First-principles data

MgHg3ZnTe5 (R3m, #160), (11-20) slab, film thickness 9.1 Å | MS-B86bl | electron affinity: 3.91 eV
RaCa2As2 (P-3m1, #164), (11-20) slab, film thickness 7.3 Å | HISS | ionization energy: 3.96 eV
L10 VPt, (110) slab, film thickness 5.7 Å | WC | density of states within about 0.2 eV of the Fermi level: 1.123 states/eV per atom
K4W2OCl10 (Fmmm, #69), Br at the Cl position (3-fold site), substitution level 1/20 | DFT (LDA) | density of states within about 0.4 eV of the Fermi level: 0.609 states/eV per atom
Ti5Au2Al (I4/mmm, #139), (100) slab, film thickness 6.0 Å | DFT (r2SCAN) | density of states within about 0.2 eV of the Fermi level: 1.152 states/eV per atom
Co2Cu5 (I4/mmm), (101) surface, 10.0 Å film | DFT (r2SCAN) | net magnetic moment: 0.54 μB/atom
CoNi2InSb (P-6m2, #187), (11-20) slab, film thickness 8.2 Å | DFT (r2SCAN) | net magnetic moment: 0.33 μB/atom
A15 V3As (Pm-3n, #223), Ti at the vanadium position, substitution level 1/24 | DFT (PBEsol) | substitution energy: 0.19 eV
Pb4O2SBr2 (C2/m, #12) | SevenNet-0 (machine-learned potential) | shear modulus (Hill average): 9.21 GPa | Young's modulus (Hill average): 23.58 GPa | Poisson's ratio (Hill average): 0.280 | longitudinal speed of sound in a polycrystal: 2.048 km/s | transverse speed of sound in a polycrystal: 1.133 km/s | elastic Debye temperature: 125.2 K
diindium pentatelluride (In2Te5) (C2/m, #12), neutral vacancy on the Te sublattice (next to 4 Te), 35-atom host supercell | r²SCAN+D3(BJ) | theoretical gap between filled and empty levels: 0.184 eV
CuSnSb (P3m1, #156) | DFT (r2SCAN) | volume: 23.5 Å³/atom
Ta2NbWS8 (P3m1, #156) | BEEF-vdW | density of states within about 0.4 eV of the Fermi level: 0.508 states/eV per atom
Cu3Au-type Pt3Sn, Mo at the Sn position, substitution level 1/8 | hybrid DFT (HSE06) | substitution energy: 1.54 eV
A15 Nb3Bi, Sb at the Bi position, substitution level 1/8 | BEEF-vdW | density of states within about 0.4 eV of the Fermi level: 0.695 states/eV per atom
CoCu (R-3m, #166), (11-20) slab, film thickness 3.7 Å | hybrid DFT (HSE06) (remark: doubtful: it includes the strain energy of another functional's geometry) | surface energy: 1.66 J/m2
Co4Pt5 (I4/mmm, #139), Ga at the Pt position (next to 8 Co and 4 Pt), substitution level 1/15 | DFT (PBEsol) | density of states within about 0.4 eV of the Fermi level: 1.037 states/eV per atom | spin polarisation near the Fermi level: -45.06 % | net spin moment of the cell: 26.55 μB | largest spin moment on one atom: 1.880 μB
AlBAs2 (P-4m2, #115), Se at the As position (next to 2 Al and 2 B), substitution level 1/16 | hybrid DFT (HSE06) | theoretical widest gap near the Fermi level: 0.897 eV | theoretical gap between filled and empty levels: 0.000 eV
KAsS3 (P21) | SG4 | theoretical widest gap near the Fermi level: 1.767 eV | theoretical gap between filled and empty levels: 1.767 eV
In6AlAs5Sb2 (P1), neutral In interstitial, 28-atom cell, from the pure elements | BEEF-vdW (remark: doubtful: it includes the strain energy of another functional's geometry) | formation energy: 2.76 eV
GeSb3 (R-3m, #166) | DFT (PBEsol) | formation energy: 0.08 eV/atom
Ti2TaSi2 (P4/mbm, #127), (101) slab, film thickness 9.0 Å | DFT (PBEsol) | density of states within about 0.2 eV of the Fermi level: 0.706 states/eV per atom
In2GaP3 (Cm, #8) | PET-OMat-S (machine-learned potential) | shear modulus (Hill average): 35.45 GPa | Young's modulus (Hill average): 89.41 GPa | Poisson's ratio (Hill average): 0.261 | Vickers hardness (empirical estimate): 5.352 GPa
Ta4NbMo2C7 (Cm), W substituting for Mo (site 1 of 2), 1 in 6 | DFT (r2SCAN) | lattice constant a: 10.44 Å | lattice constant b: 3.138 Å | lattice constant c: 9.411 Å | mean distance from the doped site to its 6 nearest neighbours: 2.203 Å | change in volume per atom: 0.172 %
Sc2Pt4Zn3 (C2/m) | PET-OMat-S (machine-learned potential) | bulk modulus: 142 GPa